ScPS2 (C2/c)
functional: DFT (r2SCAN)
volume: 19.9 Å³ per atom